## Ta2NbMn3 (P-3m1)
DFT-r2SCAN results
bulk modulus B: 246 GPa

## orthorhombic La$_{2}$GeTe$_{4}$ (Pbam)
r2SCAN+rVV10 results
net magnetization: 0.0 Bohr magnetons per atom

## monoclinic AuAl (C2/m)
DFT-r2SCAN results
calculated density: 10.48 g/cm^3
signed distance to the hull of all other phases (positive above): 56 meV atom⁻¹
cohesive energy: 3.86 eV/atom
electronic DOS g(E$_{F}$): 0.25 per eV per atom
experiment: AuAl (monoclinic B31, P21/m): density 10.7 g/cm³

## tetragonal MgPdBi$_{2}$ (I4/mmm)
r2SCAN+rVV10 results
ΔE$_{f}$: -0.2 eV/atom

## monoclinic HfV$_{2}$O$_{5}$ (Cc)
r2SCAN+U results
maximum magnetic moment on an individual atom: 1.51 μ_B
saturation magnetization: 0.00 T
min(E$_{non}$-FM) − E$_{FM}$: -3 meV per magnetic atom

## tetragonal SmAgUO$_{5}$ (P4/nmm)
DFT-r2SCAN results
average volume per atom: 14 Å³/atom

## bilayer Ruddlesden-Popper Sr$_{3}$Mo$_{2}$O$_{7}$
DFT-r2SCAN results
ΔE$_{f}$: -2.7 eV/atom

## cubic Ni$_{3}$SnN(110) (Pm$\bar{3}$m), without spin polarization
DFT-r2SCAN results
surface energy σ: 0.9 J m-2

## trigonal cesium hexafluoroplatinate(IV) (P$\bar{3}$m1)
DFT-r2SCAN results
net magnetization: 0.0 Bohr magnetons per atom

## tetragonal NiPtS$_{2}$ (P4$_{2}$/m)
r2SCAN+rVV10 results
calculated density: 8.40 g/cm^3
signed distance to the hull of all other phases (positive above): 81 meV atom⁻¹
cohesive energy: 4.73 eV/atom
electronic DOS g(E$_{F}$): 0.08 per eV per atom

## orthorhombic PbTiO$_{4}$ (Pbca)
r2SCAN+rVV10 results
calculated lowest direct bandgap: 1.57 eV

## orthorhombic Mn$_{5}$Ge$_{3}$ (Pbam)
DFT-r2SCAN results
average volume per atom: 15 Å³/atom

## cubic LiCuTe(210) (F$\bar{4}$3m)
r2SCAN+rVV10 results
surface energy σ: 0.8 J m-2

## monoclinic Bi$_{3}$RhZrIr$_{3}$O$_{14}$ (C2)
DFT-r2SCAN results
modulus of rigidity (G): 86 GPa
Young's modulus (Y): 221 GPa

## tetragonal Ba$_{2}$MoN$_{2}$ (I$\bar{4}$)
DFT-r2SCAN results
average volume per atom: 35 Å³/atom

## orthorhombic NbZnAlSi (Imm2)
DFT-r2SCAN results
ΔE$_{f}$: -0.3 eV/atom

## rhombohedral Fe$_{7}$IrO$_{12}$ (R3)
r2SCAN+U results
maximum magnetic moment on an individual atom: 3.90 μ_B
saturation magnetization: 0.28 T
min(E$_{non}$-FM) − E$_{FM}$: -195 meV per magnetic atom

## cubic InTi$_{2}$S$_{4}$ (Fd$\bar{3}$m), double counting: fixed, bands: r2scan, kelvin: 600
r2SCAN+DMFT at 600 K with a fixed double counting results
magnetic-ion character at the poorer band edge in DMFT, set to 0 if gapless or if a wide band determines the gap: 0.00 %

## Mg4(CN2)N2 (Pnma)
DFT-HSE06 results
calculated energy band gap: 3.2 eV

## CrAgAl2 (P4/mmm)
DFT-r2SCAN results
calculated density: 5.73 g/cm^3
signed distance to the hull of all other phases (positive above): 49 meV atom⁻¹
cohesive energy: 3.50 eV/atom
electronic DOS g(E$_{F}$): 0.30 per eV per atom

## trigonal ZrAsF (P$\bar{3}$m1)
r2SCAN+rVV10 results
calculated density: 6.05 g/cm^3
signed distance to the hull of all other phases (positive above): 502 meV atom⁻¹
cohesive energy: 5.21 eV/atom
electronic DOS g(E$_{F}$): 0.32 per eV per atom

## monoclinic Fe$_{2}$Si$_{2}$O$_{7}$ (C2/m)
r2SCAN+U results
calculated energy band gap: 2.7 eV

## hexagonal Y$_{7}$B$_{3}$ (P6$_{3}$mc)
DFT-r2SCAN results
calculated energy band gap: 0.0 eV

## tetragonal Ba$_{3}$Mn$_{2}$Cu$_{4}$As$_{2}$Te$_{4}$ (I4/mmm)
DFT-HSE06 results
calculated energy band gap: 1.0 eV